Q: What does r2SCAN+rVV10 give for 5-atom indium cluster on the (111) surface of iridium (lowest-energy 2D structure, lying flat)?
A: The shortest In-In distance within the cluster is 3.03 Å, the shortest distance to a surface Ir atom is 2.70 Å, the net Bader charge on the cluster is 2.15 e, the net Hirshfeld spin moment on the cluster is 0.0 μB and the adhesion energy against the free cluster frozen in this shape (positive if bound) is 12.59 eV.

Task: estimate the r2SCAN+rVV10 result for a 4-atom In cluster on bare WC(0001), ending in W (lowest heaped or upright form).
Answer: shortest In-In distance within the cluster 3.01 Å, shortest distance to a surface W atom 2.80 Å, net Bader charge on the cluster 0.01 e, net Hirshfeld spin moment on the cluster 0.4 μB and adhesion energy against the free cluster frozen in this shape (positive if bound) 7.67 eV

Task: estimate the r2SCAN+rVV10 result for a 6-atom In cluster on β-Si<sub>3</sub>N<sub>4</sub>(10-10) with 4.5 NH<sub>2</sub> and 4.5 NH per nm² (lowest-energy 2D structure, lying flat) (remark: the flat form may be barely stable, or a saddle; the flat form isn't level).
Answer: shortest In-In distance within the cluster 2.86 Å, shortest distance to a surface H atom 2.55 Å, net Bader charge on the cluster 0.14 e, net Hirshfeld spin moment on the cluster 0.0 μB and adhesion energy against the free cluster frozen in this shape (positive if bound) 1.50 eV

Task: estimate the r2SCAN+rVV10 result for a 3-atom In cluster on monolayer MoSe2 (lowest flat-lying form).
Answer: shortest In-In distance within the cluster 3.07 Å, shortest distance to a surface Se atom 2.79 Å, net Bader charge on the cluster 0.74 e, net Hirshfeld spin moment on the cluster 0.6 μB and adhesion energy against the free cluster frozen in this shape (positive if bound) 1.79 eV

Task: estimate the r2SCAN+rVV10 result for In_2 on clean NiAl(110) (lowest-energy 2D structure, lying flat).
Answer: shortest In-In distance within the cluster 3.34 Å, shortest distance to a surface Ni atom 2.70 Å, net Bader charge on the cluster 0.48 e, net Hirshfeld spin moment on the cluster 0.0 μB and adhesion energy against the free cluster frozen in this shape (positive if bound) 4.50 eV